Calculated properties

PBE0-D3(BJ)//ωB97X-D3(BJ) run on the gas-phase dissociative electron attachment e⁻ + CuCl(NH2) → Cu(NH2)⁻ + Cl (remark: not checked against measurements; the double hybrid and the other functionals disagree) finished: thermodynamic threshold energy at 0 K = 2.92 eV
r²SCAN-D4//ωB97X-D3(BJ) run on the gas-phase ion-pair formation e⁻ + Al(OAc) → Al⁺ + OAc⁻ + e⁻ (remark: not checked against measurements) finished: thermodynamic threshold energy at 0 K = 8.27 eV
CCSD(T)//ωB97X-D3(BJ) run on dissociative ionization of gas-phase Hf(SiH3)Cl3 by electron impact to give Hf(SiH3)Cl2⁺ + Cl + 2e⁻ (remark: not checked against measurements) finished: thermodynamic threshold energy at 0 K = 12.76 eV
CCSD(T)//ωB97X-D3(BJ) run on dissociative attachment (e + GaS → Ga + S⁻, gas phase) (remark: not checked against measurements) finished: thermodynamic threshold energy at 0 K = 1.49 eV